compound & symmetry & case & theory & result \\
\hline
GeSi5C2 & Amm2, orthorhombic & P = 4.5 GPa & LDA & density of states within about 0.2 eV of the Fermi level 0.157 states/eV per atom \\
scandium indium nitride Sc2InN3 & P-3m1, trigonal & -1.2% biaxial strain parallel to (0001) & r2SCAN & lattice constant a 3.201 Å; lattice constant c 7.884 Å; density 5.857 g/cm³; mean distance to the nearest neighbour 2.252 Å; shortest distance from Sc to its first shell of neighbours 2.236 Å; longest distance from Sc to its first shell of neighbours 2.263 Å \\
yttrium niobium oxide YNbO4 & Cmmm, orthorhombic & - & r²SCAN+D3(BJ) & mean electron mass 0.89 electron masses \\
Cu-In compound Cu7In & Fm-3m, cubic & constrained to the Pt7In lattice & PBEsol & resistivity at 300 K 12.5 μΩ cm \\